| Crystal | Space group | Method | Result |
|---|---|---|---|
| Hf3N2 | R3m | r²SCAN | hafnium 5d density of states at the Fermi energy per eV per hafnium atom 0.63; nitrogen 2p density of states at the Fermi energy per eV per nitrogen atom 0.16 |
| Ba2AuZn5 | Cmcm | r²SCAN | barium 5d density of states at the Fermi energy per eV per barium atom 0.93; gold 5d density of states at the Fermi energy per eV per gold atom 0.037; zinc 3d density of states at the Fermi energy per eV per zinc atom 0.005 |
| Nb5Ge3 | I4/mcm | r²SCAN | niobium 4d density of states at the Fermi energy per eV per niobium atom 0.58; germanium 4s density of states at the Fermi energy per eV per germanium atom 0.005; germanium 4p density of states at the Fermi energy per eV per germanium atom 0.084 |
| Hf2ZrAuN | P4/mmm | r²SCAN | hafnium 5d density of states at the Fermi energy per eV per hafnium atom 0.72; zirconium 4d density of states at the Fermi energy per eV per zirconium atom 0.78; gold 5d density of states at the Fermi energy per eV per gold atom 0.16; nitrogen 2p density of states at the Fermi energy per eV per nitrogen atom 0.052 |
| Sr2PtAl | R3m | r2SCAN+rVV10 | strontium 4d density of states at the Fermi energy per eV per strontium atom 0.71; platinum 5d density of states at the Fermi energy per eV per platinum atom 0.23; aluminum 3p density of states at the Fermi energy per eV per aluminum atom 0.90 |
| AgIn2Ga2 | P4/mbm | r²SCAN | silver 4d density of states at the Fermi energy per eV per silver atom 0.061; indium 5s density of states at the Fermi energy per eV per indium atom 0.13; indium 5p density of states at the Fermi energy per eV per indium atom 0.29; gallium 4s density of states at the Fermi energy per eV per gallium atom 0.10; gallium 4p density of states at the Fermi energy per eV per gallium atom 0.37 |
| TiCuAu2 | Pmmn | r²SCAN | titanium 3d density of states at the Fermi energy per eV per titanium atom 1.55; copper 3d density of states at the Fermi energy per eV per copper atom 0.087; gold 5d density of states at the Fermi energy per eV per gold atom 0.12 |
| Ba2RhAs | Amm2 | r2SCAN+rVV10 | barium 5d density of states at the Fermi energy per eV per barium atom 0.15; rhodium 4d density of states at the Fermi energy per eV per rhodium atom 0.18; arsenic 4s density of states at the Fermi energy per eV per arsenic atom 0.001; arsenic 4p density of states at the Fermi energy per eV per arsenic atom 0.11 |
| InWO2 | C2/m | r2SCAN+U | indium 5s density of states at the Fermi energy per eV per indium atom 0.097; indium 5p density of states at the Fermi energy per eV per indium atom 0.13; tungsten 5d density of states at the Fermi energy per eV per tungsten atom 0.25; oxygen 2p density of states at the Fermi energy per eV per oxygen atom 0.099 |
| Ir2Si | Pnma | r²SCAN | iridium 5d density of states at the Fermi energy per eV per iridium atom 0.58; silicon 3p density of states at the Fermi energy per eV per silicon atom 0.078 |
| Fe3Ni2Pd | Cmmm | r²SCAN | iron 3d density of states at the Fermi energy per eV per iron atom 0.58; nickel 3d density of states at the Fermi energy per eV per nickel atom 0.36; palladium 4d density of states at the Fermi energy per eV per palladium atom 0.17 |
| α-Rh2As | - | r²SCAN | rhodium 4d density of states at the Fermi energy per eV per rhodium atom 0.39; arsenic 4s density of states at the Fermi energy per eV per arsenic atom 0.033; arsenic 4p density of states at the Fermi energy per eV per arsenic atom 0.13 |
| YAu6Si2 | P4/mmm | r²SCAN | yttrium 4d density of states at the Fermi energy per eV per yttrium atom 0.62; gold 5d density of states at the Fermi energy per eV per gold atom 0.087; silicon 3p density of states at the Fermi energy per eV per silicon atom 0.21 |
| Yb5Ni4Ge10 | P4/mbm | r²SCAN | ytterbium 5d density of states at the Fermi energy per eV per ytterbium atom 0.36; ytterbium 4f density of states at the Fermi energy per eV per ytterbium atom 1.42; nickel 3d density of states at the Fermi energy per eV per nickel atom 0.41; germanium 4s density of states at the Fermi energy per eV per germanium atom 0.045; germanium 4p density of states at the Fermi energy per eV per germanium atom 0.28 |
| Hf3NbC4 | Cmmm | r²SCAN | hafnium 5d density of states at the Fermi energy per eV per hafnium atom 0.16; niobium 4d density of states at the Fermi energy per eV per niobium atom 0.38; carbon 2p density of states at the Fermi energy per eV per carbon atom 0.15 |
| V5Mo4Ni | P4/mmm | r²SCAN | vanadium 3d density of states at the Fermi energy per eV per vanadium atom 0.73; molybdenum 4d density of states at the Fermi energy per eV per molybdenum atom 0.46; nickel 3d density of states at the Fermi energy per eV per nickel atom 0.70 |